Calculated properties

When VO$_{2}$(B) is calculated with a test of r2SCAN+U's magnetic order (no splitting calculated) (remark: not an altermagnet), the HSE06 mean altermagnetic band splitting is 0.000 eV.

We ran DFT-HSE06 on orthorhombic ZnMg$_{8}$N$_{6}$ (Fmmm) and found that its theoretical electronic band gap is 1.71 eV.

When ramsdellite-type TiO$_{2}$ is calculated with DFT-HSE06, the theoretical smallest direct gap is 4.28 eV, the crystal density is 3.89 g cm⁻³ and the formation energy with respect to competing phases is 62 meV atom⁻¹. As measured, it has a density of 3.87 g/cm³ (TiO2-R (ramsdellite)). As measured, TiO2 (anatase, I41/amd) has a smallest direct gap of 3.5 eV.

We ran r2SCAN+rVV10, harmonic on cubic La$_{3}$PI$_{3}$ (I4$_{1}$32) and found that its r2SCAN frequency of the lowest optical mode at Γ (negative values denote imaginary frequencies) is 40 cm-1, its r2SCAN frequency of the highest-lying Γ phonon before the LO-TO correction is 286 cm-1, its r2SCAN frequency of the softest cell-doubling mode (imaginary shown as negative) is 34 cm-1, its most negative vibrational frequency with the r2SCAN meta-GGA (0 if all frequencies are real) is 0 cm-1, its r²SCAN maximum phonon frequency ω$_{max}$ is 287 cm-1 and its mean phonon wavenumber at the r²SCAN level is 117 cm-1.

When cubic perovskite UKO$_{3}$(100) is calculated with DFT-r2SCAN, the valence band maximum below the vacuum level is 2.63 eV.

When the (110) surface of half-Heusler HfNiSn (F-43m) (no spin) is calculated with r2SCAN+rVV10, the surface energy γ is 2.35 J m-2.

We ran DFT-PBEsol on hexagonal V$_{2}$Li$_{3}$Sb$_{4}$ (P6$_{3}$/mmc) and found that its ΔH$_{f}$ is -0.28 eV/atom.

When DyZnAl (P63/mmc) is calculated with DFT-r2SCAN (remark: 4f moments left out), the net magnetization is 0.00 μ_B/atom.

We ran DFT-r2SCAN on trigonal YK$_{3}$Sb$_{2}$O$_{6}$(0001) (P$\bar{3}$m1) and found that its surface energy γ is 0.29 J m-2.

When thortveitite-type V$_{2}$Cd$_{2}$O$_{7}$ is calculated with DFT-r2SCAN, the ΔH$_{f}$ is -2.17 eV/atom.

When cubic AlIn$_{3}$Sb$_{4}$ (P$\bar{4}$3m) is calculated with r2SCAN+rVV10, the bulk modulus B is 49 GPa.

We ran AFQMC on cohesion (with the RPA's size correction) on tetragonal AgBaTeF (P4/nmm) and found that its AFQMC atomization energy per atom is 4.162 eV/atom and its correlation fraction of the cohesive energy (E$_{coh}$^corr/E$_{coh}$) is 35 %.

When rhombohedral Fe$_{5}$Ge$_{2}$(11$\bar{2}$6) (R$\bar{3}$m) is calculated with r2SCAN+rVV10, the E$_{vac}$ − E$_{F}$ is 4.50 eV.

We ran r2SCAN+rVV10 on double perovskite ScBa$_{2}$SbO$_{6}$ and found that its volume per atom is 13.8 Å^3/atom.

We ran DFT-HSE06 on monoclinic Zn$_{3}$LiCsO$_{4}$ (Cm) and found that its theoretical smallest direct gap is 3.55 eV.

When tetragonal MnLiO$_{2}$ (I4$_{1}$/amd) is calculated with PBEsol+DMFT at 600 K, paramagnetic, the instantaneous on-site magnetic moment m$_{inst}$ (DMFT) is 3.954 μ_B, the long-time local moment from DMFT is 3.87 μ_B and the DMFT-calculated electronic gap of the paramagnet is 2.4 eV.

We ran DFT-r2SCAN on tetragonal Al$_{2}$RhNi (P4/mmm) and found that its volume per atom is 12.5 Å^3/atom.

When monoclinic Mn$_{5}$O$_{8}$ (C2/m) is calculated with PBEsol+DMFT at 600 K, paramagnetic, the largest equal-time local moment ⟨m_z²⟩^(1/2) from dynamical mean-field theory (DMFT) is 4.83 μ_B and the largest dynamically screened local magnetic moment along a single axis in the paramagnetic phase (DMFT) is 4.81 μ_B.

We ran r2SCAN+U+rVV10 on monoclinic WO$_{5}$P (P2$_{1}$) and found that its ΔH$_{f}$ is -2.30 eV/atom.

We ran the RPA on formation and cohesion (on r2SCAN's orbitals) on rhombohedral InF$_{3}$ (R$\bar{3}$c) (remark: from fcc In) and found that its formation energy in the random phase approximation is -2.69 eV/atom. Experimentally, it has a formation enthalpy of -1189 kJ/mol.

We ran HSEsol on monoclinic Rb$_{2}$SiTe$_{4}$ (P2$_{1}$/c) and found that its net magnetization is 0.00 μ_B/atom.

We ran DFT-r2SCAN on orthorhombic PtBa$_{2}$H$_{6}$ (Cmce) and found that its net magnetization is 0.00 μ_B/atom.

We ran DFT-HSE06 on matlockite-type SrClF (P4/nmm) and found that its theoretical smallest direct gap is 7.36 eV.

When Ba2Ca2P2O (I4/mmm) is calculated with diffusion Monte Carlo on cohesion (with LDA's fixed nodes, against r2SCAN+rVV10), the DMC correction to E$_{coh}$ is -0.43 eV/atom.